First-principles data

With ωB97X-D3(BJ), we obtain for the prereaction complex for gas-phase formation of RhHClF(PF₃) from RhCl(PF₃) and HF by oxidative addition (OA) (S = 1) a F-H distance (bond that the reaction breaks) of 0.96 Å, a F-H Mayer bond order (bond that the reaction breaks) of 0.85, a Rh-F distance (bond that the reaction forms) of 2.57 Å, a Rh-F Mayer bond order (bond that the reaction forms) of 0.15, a Rh-H distance (bond that the reaction forms) of 2.52 Å and a Rh-H Mayer bond order (bond that the reaction forms) of 0.00. Calculations on the transition state of the gas-phase oxidative addition Rh(EtCp) + HF → RhH(EtCp)F (S = 0 pathway) with ωB97X-D3(BJ) yield a F-H distance (breaking bond) of 1.18 Å, a F-H Mayer bond order (breaking bond) of 0.46, a Rh-F distance (forming bond) of 2.16 Å, a Rh-F Mayer bond order (forming bond) of 0.29, a Rh-H distance (forming bond) of 1.66 Å and a Rh-H Mayer bond order (forming bond) of 0.50.